Simulation summary

At the AM05 level, Sr2HgOsO6 (Fm-3m) shows an electronic DOS in a window of about ±0.2 eV centered on the Fermi energy of 0.440 states/eV per atom, a spin polarization around the Fermi energy of 93.97 % and a largest on-site spin moment of 1.168 Bohr magnetons.